Relaxed structures from a DFT study of interstitial In near the interface of amorphous HfO2 on amorphous InGaZn4O7

They can include metastable forms and reference structures, such as a clean host or a free molecule. Learned potentials proposed many of the starting structures, and made any amorphous part.

A periodic cell (Ga11Hf40In12O157Zn44, charge +1), relaxed in r2SCAN:
264
Lattice="11 0 0 0 11 0 0 0 26.5684" pbc="T T T"
O 4.431 8.623 0.098
O 10.981 7.132 0.54
O 2.986 6.482 0.624
In 1.496 2.551 0.807
O 9.728 9.515 0.836
O 6.802 8.986 0.878
Zn 0.149 10.819 0.989
Zn 7.357 7.126 1.08
O 6.189 5.57 1.284
O 1.894 10.003 1.311
Zn 5.927 1.816 1.408
Zn 2.874 8.388 1.368
O 5.201 -0.001 1.497
O 1.33 4.506 1.451
In 8.006 10.533 1.555
O 10.884 1.599 1.937
Zn 4.44 6.031 1.933
Zn 3.337 0.086 2.063
Zn 10.186 7.951 2.142
O 7.826 1.468 2.267
O 2.639 1.881 2.444
Zn 5.557 9.166 2.453
O 5.428 3.258 2.577
Zn 6.954 4.388 2.642
Ga 9.338 2.374 2.699
O 8.922 4.137 2.657
O 8.44 7.29 2.738
O 4.25 7.836 2.821
Zn 1.49 5.199 3.194
O 7.052 9.993 3.545
O 3.469 5.462 3.588
O 0.123 6.503 3.63
Zn 1.018 1.853 3.67
In 3.736 3.258 3.703
O 10.318 9.177 3.834
O 3.963 10.593 3.926
In 9.045 5.747 4.072
Zn 5.751 0.26 4.303
O 10.063 1.857 4.41
O 1.724 3.551 4.421
Zn 8.235 8.741 4.413
Ga 3.66 7.111 4.527
O 7.082 4.933 4.571
O 2.201 8.372 4.569
Zn 10.181 10.929 4.642
Ga 0.415 7.95 4.731
O 4.989 2.065 4.967
O 1.266 0.297 5.097
Ga 2.752 10.063 5.125
Zn 6.399 3.335 5.309
O 8.293 7.234 5.6
O 5.034 7.46 5.704
O 10.019 4.974 5.829
Zn 9.564 3.071 5.929
Zn 1.013 4.709 5.87
Zn 6.504 6.214 5.985
O 8.926 10.281 6.005
O 7.82 2.259 6.228
O 2.313 6.125 6.233
O 5.97 10.858 6.33
O 0.072 7.92 6.536
Ga 1.116 1.358 6.633
Ga 7.698 0.458 6.69
Zn 4.635 1.36 6.696
O 5.202 4.574 6.674
Zn 5.384 9.02 6.788
O 3.341 9.55 6.836
O 0.409 3.013 6.91
In 9.423 6.592 7.277
Zn 10.262 9.558 7.313
O 2.801 1.181 7.371
Zn 3.623 5.359 7.432
Zn 2.046 7.727 7.419
O 10.965 0.37 7.709
O 7.451 5.825 7.883
In 6.31 3.927 8.282
O 5.127 2.121 8.419
Ga 2.711 10.535 8.399
O 6.394 8.606 8.491
O 7.792 0.485 8.568
O 1.478 9.176 8.649
Zn 0.586 3.892 8.677
O 10.499 5.484 8.743
O 3.446 6.968 8.832
O 9.509 8.43 8.801
O 2.518 4.189 8.859
In 8.482 2.546 9.103
Zn 3.239 2.394 9.191
Zn 5.761 0.645 9.42
Ga 0.198 0.838 9.485
Zn 4.607 8.425 9.508
O 4.195 10.333 9.545
In 6.754 6.648 9.644
In 7.954 9.643 9.663
O 1.99 0.792 9.818
O 10.508 2.513 9.818
O 5.295 4.976 9.935
In 0.213 8.928 10.236
In 3.179 5.56 10.418
O 10.117 10.699 10.425
Ga 10.229 5.923 10.479
O 7.273 3.116 10.934
O 8.414 6.221 10.929
O 6.685 0.074 10.981
O 3.998 2.159 11.007
O 5.776 7.851 10.968
O 0.527 7.088 11.062
Zn 5.361 3.557 11.344
In 3.446 10.975 11.503
O 10.349 4.522 11.706
O 8.367 9.089 11.683
O 1.661 9.74 11.823
Zn 10.546 2.581 11.897
Zn 8.346 4.444 11.851
O 2.178 4.514 11.998
Zn 7.131 1.564 12.091
O 3.557 6.718 12.209
Zn 2.031 7.944 12.321
Zn 9.453 10.666 12.277
Zn 2.625 2.603 12.37
Zn 6.619 9.848 12.505
Zn 8.256 7.396 12.628
O 4.666 9.575 12.601
O 9.03 1.548 12.676
Ga 5.004 7.723 12.724
O 0.925 1.738 12.935
Zn 0.566 5.347 13.066
O 5.044 4.032 13.203
O 3.772 0.897 13.393
O 6.517 6.915 13.478
Zn 3.346 5.037 13.606
O 8.19 4.193 13.716
Zn 1.099 10.782 13.67
O 1.344 7.011 13.833
O 9.517 6.671 13.913
O 10.243 9.896 13.861
O 6.626 1.832 13.959
Zn 6.4 5.001 14.12
O 7.189 9.492 14.311
Ga 8.359 2.442 14.388
O 2.835 3.112 14.362
Zn 10.764 8.069 14.409
Zn 4.127 10.206 14.534
O 10.88 4.226 14.607
Hf 4.75 2.223 14.673
O 4.537 8.081 14.73
O 2.237 9.557 14.768
Hf 1.01 2.574 15.003
O 9.643 1.588 15.417
Hf 9.282 5.262 15.369
O 3.068 5.665 15.442
Hf 8.799 10.257 15.382
O 1.183 0.707 15.527
Hf 2.592 7.628 15.477
Hf 6.535 7.797 15.568
O 7.287 5.851 15.711
O 4.761 0.651 15.996
O 5.072 3.741 16.047
O 8.518 8.318 16.14
O 8.198 3.609 16.177
O 0.681 7.876 16.218
O 7.571 0.5 16.415
O 10.315 9.949 16.614
O 1.766 3.251 16.779
Hf 1.378 10.232 16.888
O 5.385 6.585 17.03
O 5.914 9.111 16.993
Hf 3.348 4.57 17.128
O 9.82 5.98 17.178
O 2.944 8.788 17.181
Hf 8.768 1.984 17.396
Hf 6.605 4.706 17.434
Hf 10.147 7.995 17.529
Hf 5.885 0.085 17.603
O 2.006 0.67 18.078
O 10.237 3.457 18.153
Hf 4.494 7.926 18.207
O 10.28 0.961 18.314
O 2.959 6.225 18.257
O 7.315 2.996 18.42
Hf 0.952 2.27 18.521
O 4.889 4.292 18.498
O 0.357 9.386 18.682
O 7.686 5.847 18.78
O 7.653 0.47 18.862
O 8.749 8.699 18.903
O 4.798 9.9 18.937
O 5.144 1.504 19.17
O 2.357 3.8 19.155
Hf 9.57 5.096 19.219
O 0.298 6.85 19.305
Hf 9.427 10.59 19.602
O 5.658 7.429 19.827
Hf 4.22 3.225 20.084
Hf 1.871 5.672 20.052
Hf 7.685 7.68 20.278
Hf 7.26 2.036 20.372
Hf 1.123 8.774 20.401
O 0.716 1.992 20.524
O 8.679 3.686 20.488
Hf 4.406 10.98 20.527
O 2.813 7.562 20.558
O 2.448 10.307 20.568
O 0.004 4.667 20.721
O 9.052 1.157 20.835
O 9.034 6.427 20.931
O 5.913 3.445 21.105
O 10.934 10.356 21.07
O 3.392 1.665 21.184
O 3.565 4.966 21.174
O 8.394 9.54 21.269
O 6.235 0.497 21.364
Hf 10.117 2.75 21.56
Hf 4.72 7.406 21.668
Hf 1.645 0.707 21.866
O 4.753 9.464 21.875
O 6.753 7.997 22.139
O 10.993 7.998 22.068
O 1.435 5.955 22.298
Hf 10.246 5.904 22.474
O 5.763 5.904 22.614
O 7.801 2.501 22.661
Hf 6.641 10.045 22.697
O 10.877 1.151 22.943
O 1.733 3.224 22.912
Hf 9.932 9.882 22.861
Hf 6.563 4.091 22.974
O 1.685 9.722 23.023
Hf 2.949 4.655 23.12
O 10.321 3.949 23.2
O 8.299 5.495 23.422
O 3.595 7.332 23.351
Hf 1.562 7.71 23.48
O 4.643 3.499 23.616
O 8.321 10.893 23.552
O 2.411 0.988 23.794
O 8.871 8.277 23.77
Hf 7.143 7.088 24.078
O 5.752 0.598 24.196
Hf 0.559 2.466 24.483
O 10.973 6.713 24.475
O 6.09 8.897 24.478
Hf 7.776 1.523 24.629
O 10.818 9.679 24.741
Hf 4.097 1.895 24.834
O 2.475 5.699 24.818
Zn 9.167 4.153 24.904
O 7.216 3.596 24.965
Hf 1.889 10.428 25.038
O 9.566 2.106 25.088
O 5.632 6.112 25.221
O 2.161 8.398 25.303
Hf 3.95 7.163 25.443
O 2.432 2.944 25.546
Hf 9.869 8.109 25.638
O 0.015 4.11 25.738
O 3.71 0.049 25.77
O 8.212 7.003 25.893
O 0.845 0.911 26.01
Hf 5.598 10.194 26.03
Zn 5.932 4.411 26.247
O 7.307 0.402 26.289
O 5.138 2.618 26.363
Hf 1.12 5.665 26.378

A periodic cell (Ga11Hf40In12O157Zn44, charge +3), relaxed in r2SCAN:
264
Lattice="11 0 0 0 11 0 0 0 26.5684" pbc="T T T"
O 4.354 8.578 0.16
O 10.95 7.071 0.532
O 2.915 6.431 0.654
In 1.443 2.465 0.822
O 6.75 8.905 0.912
O 9.695 9.438 0.893
Zn 7.265 7.039 1.022
Zn 0.142 10.725 1.028
O 6.126 5.497 1.325
Zn 5.873 1.729 1.398
Zn 2.78 8.313 1.403
O 1.242 4.419 1.46
In 7.955 10.461 1.541
O 5.127 10.917 1.54
O 1.787 9.891 1.633
Zn 4.375 5.985 1.949
O 10.822 1.497 2.048
Zn 10.17 7.875 2.113
Zn 3.291 10.998 2.146
O 7.742 1.339 2.365
Zn 5.464 9.09 2.443
O 2.594 1.803 2.458
O 5.404 3.148 2.614
O 8.856 4.006 2.597
Zn 6.885 4.309 2.661
O 8.436 7.12 2.728
Ga 9.253 2.248 2.762
O 4.172 7.761 2.879
Zn 1.482 5.112 3.177
O 3.423 5.352 3.606
O 0.105 6.46 3.628
O 6.985 9.879 3.575
Zn 0.96 1.738 3.677
In 3.712 3.135 3.715
In 9.104 5.549 3.968
O 10.131 9.118 3.979
Zn 8.107 8.465 4.145
O 3.934 10.607 4.065
Zn 5.766 0.18 4.385
O 1.689 3.42 4.451
O 9.847 1.795 4.555
O 7.132 4.899 4.601
Ga 3.549 7.011 4.564
O 2.121 8.346 4.582
Ga 0.353 7.918 4.733
Zn 9.945 10.88 4.722
O 5.045 2.038 5.045
O 1.164 0.273 5.138
Ga 2.632 10.039 5.133
Zn 6.355 3.372 5.422
O 4.947 7.377 5.713
O 10.005 4.948 5.787
O 8.116 7.341 5.781
Zn 1.068 4.678 5.857
Zn 6.412 6.115 6.013
Zn 9.556 3.036 6.103
O 2.352 6.088 6.199
O 8.807 10.368 6.332
O 5.99 10.813 6.428
Ga 1.202 1.477 6.582
O 0.06 7.86 6.571
Zn 4.658 1.323 6.767
O 7.743 2.487 6.758
O 5.329 4.523 6.836
Zn 5.008 8.968 6.809
O 0.452 3.099 6.929
O 3.096 9.499 6.912
Ga 7.589 0.638 7.03
Zn 7.676 8.78 7.005
In 9.452 6.402 7.273
O 2.831 1.17 7.393
Zn 3.699 5.35 7.435
Zn 1.997 7.654 7.517
In 10.44 9.612 7.593
O 0.025 0.581 7.711
O 7.607 5.556 7.971
O 6.248 8.426 8.26
In 6.521 3.729 8.431
O 5.224 2.042 8.502
Ga 2.624 10.544 8.498
O 9.04 8.4 8.56
Zn 0.665 3.962 8.731
O 10.735 5.661 8.727
O 3.441 6.978 8.745
O 7.661 0.336 8.827
O 1.219 9.246 8.787
O 2.619 4.207 8.874
Zn 3.325 2.427 9.212
Ga 0.225 1.087 9.494
In 6.797 6.553 9.61
O 4.144 10.271 9.607
Zn 5.708 0.59 9.676
Zn 4.525 8.345 9.724
O 2.023 0.839 9.845
O 10.661 2.74 9.862
O 5.351 5.018 9.998
In 7.725 9.481 10.004
O 10.092 10.936 10.33
O 7.347 3.254 10.416
In 3.28 5.599 10.409
Zn 8.206 1.503 10.493
Ga 10.349 6.03 10.471
In 0.114 9.14 10.677
O 6.242 8.153 10.834
O 8.501 6.225 10.861
O 4.077 2.189 11.038
O 0.654 7.197 11.018
O 6.896 0.12 11.178
Zn 5.565 3.48 11.383
O 3.837 7.364 11.545
In 3.375 0.095 11.572
Zn 8.46 4.381 11.634
O 9.075 8.944 11.553
O 10.485 4.673 11.728
Zn 10.769 2.75 11.837
O 1.652 9.878 11.983
O 2.424 4.767 12.136
Zn 2.181 8.007 12.227
O 9.085 1.699 12.31
Zn 9.403 10.773 12.316
Zn 2.744 2.767 12.411
Zn 8.371 7.443 12.585
Ga 5.228 8.064 12.627
O 4.781 9.854 12.593
O 1.034 1.887 12.957
Zn 0.555 5.539 13.139
Zn 6.401 10.896 13.053
O 5.143 4.07 13.191
O 6.599 7.051 13.36
O 3.715 1 13.47
O 8.207 4.176 13.533
O 6.566 1.707 13.849
Zn 3.486 5.034 13.802
O 1.478 7.17 13.756
Zn 1.075 10.939 13.772
Ga 8.297 2.365 13.939
O 9.639 6.702 13.876
O 10.257 10.017 13.864
Zn 6.506 5.13 13.965
O 7.232 9.602 14.249
O 2.926 3.208 14.416
Zn 10.802 8.176 14.382
O 10.923 4.302 14.626
O 4.54 8.166 14.588
Zn 4.079 10.305 14.615
Hf 4.806 2.268 14.728
O 2.214 9.731 14.894
Hf 1.102 2.716 15.023
O 9.383 1.556 15.185
Hf 9.284 5.296 15.361
Hf 8.79 10.328 15.396
O 3.076 5.767 15.513
Hf 2.609 7.729 15.461
Hf 6.544 7.864 15.534
O 1.023 0.866 15.613
O 7.274 5.914 15.597
O 4.77 0.694 16.013
O 5.062 3.796 16.058
O 8.495 8.346 16.11
O 8.193 3.751 16.177
O 0.681 7.862 16.156
O 7.563 0.468 16.524
O 10.324 9.955 16.592
O 1.799 3.335 16.819
Hf 1.363 10.299 16.915
O 5.391 6.606 16.99
O 5.87 9.13 16.963
O 9.809 6.018 17.143
Hf 8.742 2.083 17.235
Hf 3.354 4.65 17.213
O 2.941 8.806 17.19
Hf 6.594 4.716 17.375
Hf 10.154 8.014 17.503
Hf 5.864 0.087 17.672
O 1.978 0.733 18.104
O 10.222 3.504 18.068
Hf 4.502 7.93 18.2
O 10.17 1.004 18.271
O 7.239 2.876 18.314
O 2.99 6.275 18.366
Hf 0.893 2.314 18.528
O 4.893 4.287 18.521
O 0.389 9.377 18.64
O 7.666 5.807 18.727
O 8.77 8.663 18.913
O 7.5 0.301 18.99
O 4.77 9.883 18.967
O 5.096 1.495 19.206
O 2.315 3.829 19.199
Hf 9.539 5.106 19.199
O 0.26 6.83 19.301
Hf 9.353 10.606 19.571
O 5.625 7.409 19.842
Hf 4.181 3.227 20.103
Hf 1.808 5.674 20.125
Hf 7.191 1.981 20.319
Hf 7.654 7.696 20.3
O 8.626 3.626 20.389
Hf 1.067 8.78 20.406
O 0.609 1.996 20.515
O 2.387 10.317 20.57
Hf 4.347 10.966 20.556
O 10.921 4.664 20.744
O 2.706 7.551 20.704
O 8.967 1.115 20.845
O 8.95 6.39 20.939
O 10.856 10.335 21.05
O 5.887 3.407 21.115
O 3.324 1.671 21.177
O 3.551 4.973 21.216
O 8.329 9.508 21.281
O 6.151 0.507 21.432
Hf 9.991 2.731 21.576
Hf 4.674 7.349 21.685
Hf 1.568 0.728 21.84
O 4.691 9.425 21.88
O 10.937 7.948 22.059
O 6.693 7.967 22.167
O 1.38 5.885 22.33
Hf 10.18 5.879 22.485
O 7.832 2.502 22.683
O 5.731 5.863 22.671
Hf 6.558 10.018 22.716
Hf 9.867 9.845 22.844
O 1.681 3.172 22.915
O 10.811 1.115 22.952
Hf 6.518 4.037 22.983
O 1.586 9.688 22.987
Hf 2.904 4.598 23.143
O 10.274 3.913 23.219
O 8.25 5.445 23.446
O 3.57 7.29 23.383
Hf 1.54 7.671 23.44
O 4.594 3.44 23.634
O 8.253 10.839 23.577
O 2.367 0.947 23.774
O 8.834 8.209 23.763
Hf 7.084 7.043 24.083
O 5.682 0.552 24.239
Hf 0.486 2.441 24.484
O 10.957 6.679 24.474
O 6.022 8.852 24.516
Hf 7.731 1.475 24.645
O 2.451 5.643 24.846
O 10.74 9.664 24.751
Hf 4.03 1.842 24.851
Zn 9.093 4.113 24.91
O 7.141 3.535 24.984
Hf 1.803 10.394 24.969
O 9.51 2.051 25.127
O 5.587 6.091 25.284
O 2.114 8.386 25.281
Hf 3.893 7.129 25.467
O 2.348 2.896 25.552
Hf 9.843 8.05 25.608
O 10.937 4.069 25.742
O 3.614 10.988 25.79
O 8.185 6.952 25.896
Hf 5.508 10.147 26.047
O 0.799 0.838 26.066
Zn 5.847 4.355 26.249
O 7.215 0.377 26.334
O 5.04 2.574 26.402
Hf 1.07 5.591 26.37

A periodic cell (Ga11Hf40In12O157Zn44, charge +3), relaxed in HSE06:
264
Lattice="11 0 0 0 11 0 0 0 26.5684" pbc="T T T"
O 4.376 8.589 0.055
O 2.917 6.442 0.58
O 10.952 7.096 0.564
In 1.52 2.483 0.799
O 6.766 8.916 0.876
O 9.692 9.472 0.909
Zn 7.28 7.046 1.036
Zn 0.136 10.776 0.994
Zn 2.762 8.368 1.222
O 6.126 5.497 1.331
Zn 5.854 1.744 1.411
O 1.285 4.433 1.405
In 7.946 10.477 1.523
O 5.123 10.928 1.513
O 1.789 9.93 1.562
Zn 4.345 5.974 1.861
O 10.856 1.546 1.998
Zn 3.287 0.003 2.167
Zn 10.168 7.931 2.151
O 7.765 1.353 2.318
Zn 5.502 9.137 2.401
O 2.608 1.826 2.461
O 8.832 4.012 2.562
Ga 9.272 2.261 2.706
O 5.4 3.12 2.696
Zn 6.856 4.309 2.678
O 4.179 7.813 2.71
O 8.443 7.138 2.786
Zn 1.484 5.095 3.143
O 3.412 5.401 3.571
O 6.994 9.873 3.558
Zn 0.953 1.778 3.67
O 0.112 6.389 3.703
In 3.703 3.121 3.761
In 9.094 5.517 3.933
O 10.189 9.077 3.984
O 3.918 10.542 4.055
Zn 8.155 8.505 4.233
Ga 3.595 7.126 4.32
Zn 5.741 0.12 4.419
O 1.69 3.459 4.437
O 9.892 1.843 4.485
O 7.114 4.853 4.619
O 2.128 8.3 4.643
Zn 10.06 10.898 4.715
Ga 0.361 7.853 4.797
O 1.197 0.293 5.137
O 4.987 1.978 5.111
Ga 2.653 10.015 5.196
Zn 6.326 3.306 5.451
O 4.824 7.296 5.64
Zn 0.871 4.64 5.82
O 9.846 4.987 5.823
O 7.8 7.518 5.918
Zn 6.314 6.054 5.966
Zn 9.488 3.031 6.067
O 8.926 10.482 6.247
O 6.136 10.759 6.418
O 2.071 5.927 6.523
Ga 1.171 1.433 6.628
O 10.854 7.818 6.575
Zn 6.659 8.88 6.746
Zn 4.652 1.142 6.816
O 7.722 2.47 6.772
O 0.355 3.04 6.921
O 5.27 4.49 6.857
O 3.111 9.592 6.948
Ga 7.695 0.618 7.024
In 9.229 6.512 7.27
Zn 4.046 7.891 7.282
Zn 3.502 4.994 7.358
O 2.8 1.189 7.452
In 10.245 9.57 7.606
O 0.053 0.484 7.754
O 7.598 5.461 8.044
Zn 1.348 7.124 8.004
O 5.815 8.035 8.262
O 5.231 1.983 8.511
In 6.481 3.691 8.454
Ga 2.532 10.46 8.52
Zn 0.598 3.97 8.699
O 10.795 5.806 8.674
O 8.97 8.34 8.69
O 7.667 0.258 8.82
O 1.076 9.162 8.789
O 2.573 4.126 8.945
O 3.199 7.023 8.856
Zn 3.296 2.322 9.216
Ga 0.189 1.061 9.501
Zn 5.733 0.5 9.646
In 6.766 6.564 9.597
O 4.093 10.28 9.654
O 1.964 0.749 9.877
O 10.653 2.727 9.852
Zn 4.545 8.4 9.883
O 5.344 5.002 10.01
In 7.856 9.492 10.104
O 7.324 3.225 10.43
In 3.318 5.558 10.417
O 10.047 10.95 10.385
Zn 8.205 1.491 10.527
Ga 10.328 6.068 10.454
In 0.127 9.163 10.706
O 8.493 6.217 10.848
O 6.347 8.19 10.858
O 0.652 7.202 11.005
O 4.033 2.175 11.052
O 6.921 0.113 11.19
Zn 5.545 3.436 11.397
In 3.37 0.095 11.597
Zn 8.46 4.372 11.611
O 3.903 7.35 11.566
O 10.488 4.681 11.675
O 9.163 8.948 11.657
Zn 10.766 2.756 11.836
O 1.669 9.851 12.005
O 2.437 4.784 12.138
Zn 2.2 7.965 12.193
O 9.092 1.714 12.345
Zn 2.732 2.781 12.422
Zn 9.455 10.799 12.399
Zn 8.383 7.417 12.579
O 4.802 9.865 12.596
Ga 5.26 8.087 12.671
O 1.032 1.889 12.965
Zn 0.53 5.549 13.123
Zn 6.419 10.909 13.069
O 5.144 4.069 13.202
O 6.622 7.069 13.385
O 3.727 0.997 13.488
O 8.205 4.181 13.52
O 1.498 7.171 13.746
Zn 3.482 5.028 13.815
Zn 1.103 10.941 13.801
O 6.569 1.721 13.866
O 9.671 6.685 13.86
O 10.283 10.033 13.949
Ga 8.296 2.378 13.964
Zn 6.51 5.137 13.963
O 7.254 9.636 14.299
O 2.924 3.205 14.422
Zn 10.809 8.168 14.382
O 10.922 4.283 14.603
O 4.565 8.178 14.596
Zn 4.098 10.319 14.639
Hf 4.808 2.281 14.737
O 2.238 9.747 14.912
Hf 1.1 2.708 15.03
O 9.379 1.569 15.21
Hf 9.28 5.283 15.334
Hf 2.627 7.739 15.44
O 3.08 5.778 15.527
Hf 8.82 10.319 15.47
O 1.016 0.867 15.64
O 7.28 5.922 15.596
Hf 6.581 7.882 15.554
O 4.79 0.711 16.026
O 5.057 3.812 16.068
O 0.701 7.893 16.145
O 8.53 8.339 16.12
O 8.173 3.752 16.162
O 7.588 0.473 16.576
O 10.331 9.954 16.712
O 1.804 3.332 16.818
Hf 1.38 10.274 16.926
O 5.416 6.627 16.994
O 5.902 9.141 16.994
O 9.804 6.004 17.094
Hf 8.752 2.111 17.243
Hf 3.347 4.662 17.221
O 2.984 8.8 17.158
Hf 6.598 4.74 17.37
Hf 10.218 7.965 17.544
Hf 5.869 0.102 17.686
O 10.233 3.505 18.045
O 1.965 0.715 18.123
Hf 4.522 7.952 18.193
O 10.153 1.02 18.311
O 7.25 2.901 18.316
O 2.994 6.29 18.386
Hf 0.892 2.305 18.522
O 4.899 4.32 18.515
O 7.69 5.845 18.72
O 0.558 9.243 18.655
O 8.832 8.665 18.936
O 7.472 0.308 19.035
O 4.749 9.913 18.975
O 5.111 1.522 19.215
O 2.317 3.846 19.179
Hf 9.564 5.113 19.178
O 0.182 6.676 19.202
Hf 9.312 10.629 19.598
O 5.628 7.424 19.843
Hf 4.188 3.264 20.093
Hf 1.791 5.684 20.109
Hf 7.19 2.017 20.329
Hf 7.67 7.678 20.271
O 8.636 3.634 20.386
O 0.597 2.026 20.509
Hf 1.135 8.887 20.49
Hf 4.381 0.016 20.573
O 2.685 7.549 20.734
O 2.421 10.392 20.658
O 10.91 4.662 20.765
O 8.952 1.137 20.869
O 8.95 6.381 20.935
O 10.84 10.374 21.041
O 5.891 3.45 21.11
O 3.346 1.728 21.163
O 3.501 4.931 21.239
O 8.326 9.521 21.284
O 6.16 0.547 21.46
Hf 9.982 2.752 21.577
Hf 4.694 7.38 21.689
Hf 1.585 0.839 21.87
O 4.752 9.439 21.852
O 10.947 7.93 22.044
O 6.729 7.947 22.144
O 1.366 5.861 22.339
Hf 10.171 5.884 22.469
O 7.817 2.538 22.685
O 5.706 5.893 22.69
Hf 6.634 10 22.663
O 1.617 3.061 22.869
Hf 9.924 9.866 22.873
O 10.817 1.109 22.991
Hf 6.492 4.067 22.982
O 1.479 9.678 22.984
Hf 2.826 4.512 23.13
O 10.253 3.926 23.228
O 8.24 5.467 23.441
O 3.576 7.399 23.376
Hf 1.535 7.645 23.442
O 4.565 3.454 23.626
O 8.283 10.864 23.562
O 2.491 0.88 23.733
O 8.858 8.242 23.78
Hf 7.11 7.074 24.09
O 5.69 0.61 24.266
Hf 0.409 2.469 24.518
O 10.955 6.704 24.496
O 6.087 8.902 24.467
Hf 7.716 1.484 24.622
O 2.43 5.678 24.773
O 10.733 9.708 24.804
Hf 4.047 1.843 24.855
Zn 9.055 4.152 24.912
Hf 1.813 10.408 24.95
O 7.113 3.543 24.972
O 9.476 2.091 25.165
O 5.612 6.118 25.285
O 2.095 8.399 25.28
Hf 3.907 7.126 25.405
O 2.321 2.936 25.477
Hf 9.85 8.08 25.634
O 10.905 4.122 25.733
O 3.618 0.011 25.803
O 8.204 6.963 25.904
O 0.823 0.885 26.029
Hf 5.526 10.171 26.014
Zn 5.849 4.369 26.242
O 7.227 0.384 26.314
Hf 1.057 5.629 26.336
O 4.995 2.616 26.44
